Simulation summary

crystal  space group  functional  result
tetragonal V2ZrN  P4/nmm, no. 129  HSE06  near-Fermi-level density of states (DOS, window half-width ≈ 0.2 eV) 0.606 states/eV per atom
cubic AlAgSr2  Fm-3m, no. 225  r²SCAN  ρ 4.214 g cm⁻³; ⟨d_NN⟩ 3.411 Å; a-axis length 7.877 Å; mean Al-site bond distance (CN = 8) 3.411 Å
Y3ScS4  Pm-3m  r²SCAN  E_form -2.22 eV/atom
orthorhombic ZnPSe  Pmn2_1, no. 31  PBEsol  wavenumber of the lowest-lying optical phonon at the Brillouin zone centre (negative if imaginary) 57.32 cm^-1; e-ph coupling constant 0.791; electron mean free path at 300 K 4.270 nm